Calculated properties

Crystal	Method	Remark	Result
one Pt atom on free-standing monolayer 1T-TiS2 with two S vacancies, one in each face and as close as they can be	HSE06+rVV10 on r2SCAN+rVV10 geometries	not checked against measurements; the empty opening is metastable	through-plane migration barrier across the sheet from the landing site 0.90 eV
Re single atom on pristine GaS monolayer, free-standing	RPBE on r2SCAN+rVV10 geometries	not checked against measurements; may not be converged; a trap on the path costs more to leave; the highest hop lies on one face, not in the crossing	through-plane migration barrier across the sheet from the landing site 0.14 eV
one Pt atom on suspended single-layer 1T-HfSe₂ with a closest-spaced pair of V_Se, one per face	rev-vdW-DF2 on r2SCAN+rVV10 geometries	not checked against measurements; may not be converged; the empty opening is metastable; leaving the opening costs more	through-plane migration barrier across the sheet from the landing site 0.95 eV
single Au atom on suspended graphene with a hexavacancy (one C6 ring missing) whose 6 rim atoms are each saturated with one H	HSE06+rVV10 on r2SCAN+rVV10 geometries	not checked against measurements	through-plane migration barrier across the sheet from the landing site 1.69 eV
one Pb atom on free-standing graphene with a six-atom hole (one ring) whose 6 rim atoms each carry one H	RPBE on r2SCAN+rVV10 geometries	not checked against measurements	through-plane migration barrier across the sheet from the landing site 1.97 eV
Hf/1H-WS₂ free-standing monolayer with a four-S vacancy cluster made of two adjacent empty columns (one Hf atom)	RPBE on r2SCAN+rVV10 geometries	not checked against measurements; leaving the opening costs more	through-plane migration barrier across the sheet from the landing site 3.57 eV
one Ta adatom on free-standing monolayer 1H-MoS₂ with a 21.8° pentagon/heptagon tilt grain boundary (Mo-Mo bonded)	RPBE on r2SCAN+rVV10 geometries	not checked against measurements; leaving the opening costs more	through-plane migration barrier across the sheet from the landing site 1.09 eV; energy barrier for passing through the monolayer from its lowest-energy site 1.01 eV
one Sn atom on free-standing graphene with a four-atom hole (one C and its three neighbours)	HSE06+rVV10 on r2SCAN+rVV10 geometries	not checked against measurements; a lower path may be missing; leaving the opening costs more	through-plane migration barrier across the sheet from the landing site 1.46 eV
one Pb atom on a free-standing pristine ZrS₂ monolayer with the octahedral 1T structure	rev-vdW-DF2 on r2SCAN+rVV10 geometries	not checked against measurements; may not be converged; assumes that the spin changes freely	through-plane migration barrier across the sheet from the landing site 4.32 eV
single K atom on suspended graphene with a hexavacancy (one C6 ring missing) whose 6 rim atoms are each saturated with one F	HSE06+rVV10 on r2SCAN+rVV10 geometries	not checked against measurements	through-plane migration barrier across the sheet from the landing site 2.05 eV
free-standing defect-free graphene with one Ag adatom, at 4% biaxial tensile strain	HSE06+rVV10 on r2SCAN+rVV10 geometries	not checked against measurements	through-plane migration barrier across the sheet from the landing site 10.29 eV
one Sn atom on a free-standing pristine PtS₂ monolayer with the octahedral 1T structure	RPBE on r2SCAN+rVV10 geometries	not checked against measurements; a trap on the path costs more to leave	through-plane migration barrier across the sheet from the landing site 2.66 eV